p(2×2) asymmetric-dimer phase of clean Si0.5Ge0.5(100), surface Ge atom (bonded to 3 Si, and to B of the adsorbate; 0.4 Å below the adsorbate-free surface's top heavy atom) beside reacted BF3 (split into BF2 (on Ge) and F (on Si)), coverage 0.82 × 10¹⁴ cm⁻² by r2SCAN+rVV10 (remark: one random arrangement of the alloy; other products may be lower) → shortest Ge–Si bond length 2.40 Å, largest bond length d(Ge–Si) 2.46 Å, Ge–B(ads) bond length 2.06 Å